According to PBEsol, PdPt₂LaCa₂Ge₃ (space group Amm2) (remark: without LO-TO splitting) has a highest phonon wavenumber at q = 0 (without LO–TO splitting) of 237 cm⁻¹.

At the MACE-MPA-0 (machine-learned potential) level, Ir₅Fe₂Si (space group Pbam) (remark: not the ground state; without LO-TO splitting) shows a highest phonon wavenumber at q = 0 (without LO–TO splitting) of 354 cm⁻¹.

According to PBEsol, CaSc2O4 (space group Fd-3m) (remark: without LO-TO splitting) has a highest phonon wavenumber at q = 0 (without LO–TO splitting) of 624 cm⁻¹.

According to PBEsol, SnOsVLi (space group F-43m) (remark: without LO-TO splitting) has a highest phonon wavenumber at q = 0 (without LO–TO splitting) of 434 cm⁻¹.